Compound, Symmetry, System, Functional, Result
RhCu2Al4, "I4/mmm, no. 139", -, rSCAN, density of electronic states g(E) within roughly 0.2 eV on either side of the Fermi level 0.298 states/eV per atom
Ti5Si, "Cmmm, no. 65", -, DFT (LDA), density of electronic states g(E) within roughly 0.2 eV on either side of the Fermi level 1.264 states/eV per atom
HfWSSe3, P3m1, -, DFT (LDA), density of electronic states g(E) within roughly 0.2 eV on either side of the Fermi level 0.225 states/eV per atom
AuAg2In, I4/mmm, -, r²SCAN+rVV10, density of electronic states g(E) within roughly 0.2 eV on either side of the Fermi level 0.288 states/eV per atom; mean magnitude of the group velocity on the Fermi surface 11.89 10⁵ m/s
Ru7Al, "P-6m2, no. 187", -, HSEsol+SOC, density of electronic states g(E) within roughly 0.2 eV on either side of the Fermi level 0.596 states/eV per atom
SnPbGe4, "Imm2, no. 44", under +2.25% shear between [010] and [100], r²SCAN+SOC, density of electronic states g(E) within roughly 0.2 eV on either side of the Fermi level 0.123 states/eV per atom
Ta3Rh, "Pm-3n, no. 223", -, LAK, density of electronic states g(E) within roughly 0.2 eV on either side of the Fermi level 0.392 states/eV per atom
B2 PdAl, -, -, DFT-r2SCAN, density of electronic states g(E) within roughly 0.2 eV on either side of the Fermi level 0.301 states/eV per atom; mean magnitude of the group velocity on the Fermi surface 10.94 10⁵ m/s; modulus of rigidity (Hill average) 59.02 GPa; isotropic Young's modulus in the Voigt–Reuss–Hill (VRH) scheme 158.9 GPa; elastic modulus C11 212.8 GPa; elastic modulus C12 152.5 GPa
V8Au, "I4/mmm, no. 139", biaxially strained by +1% in the (001) plane, r²SCAN+SOC, density of electronic states g(E) within roughly 0.2 eV on either side of the Fermi level 0.974 states/eV per atom
Ga4PAs2N, "Amm2, no. 38", -, DFT-PBEsol, density of electronic states g(E) within roughly 0.2 eV on either side of the Fermi level 0.108 states/eV per atom
Hf2VSi2Ge, Cmmm, on the lattice of Ti2VSi2Ge, DFT-r2SCAN, density of electronic states g(E) within roughly 0.2 eV on either side of the Fermi level 0.485 states/eV per atom
auricupride (AuCu3), -, -, HISS, density of electronic states g(E) within roughly 0.2 eV on either side of the Fermi level 0.163 states/eV per atom; mean magnitude of the group velocity on the Fermi surface 12.67 10⁵ m/s
BaTiAs2, P63/mmc, "+3.6% biaxial strain in the (0001) plane, other dimensions held", HISS, density of electronic states g(E) within roughly 0.2 eV on either side of the Fermi level 0.106 states/eV per atom; E(ε) − E(0) 26.95 meV/atom; ⟨σ∥⟩ (tension positive) 4.695 GPa
CuAl3, "Pm-3m, no. 221", at the lattice parameters of TiAl3, WC, density of electronic states g(E) within roughly 0.2 eV on either side of the Fermi level 0.362 states/eV per atom; mean magnitude of the group velocity on the Fermi surface 12.22 10⁵ m/s
VTiCN, "R3m, no. 160", external pressure of 2.5 GPa, HISS, density of electronic states g(E) within roughly 0.2 eV on either side of the Fermi level 0.278 states/eV per atom; mean magnitude of the group velocity on the Fermi surface 6.103 10⁵ m/s
NiAl5, "P-3m1, no. 164", -, DFT-HSE06, density of electronic states g(E) within roughly 0.2 eV on either side of the Fermi level 0.306 states/eV per atom